DFT results

r2SCAN gives dicobalt silicide (Pnma) a magnetization M of 0.49 μ_B/atom.
PBE predicts that MgCdZn2Te4 (P-4m2) has an a of 4.493 Å and a lattice parameter c of 12.82 Å.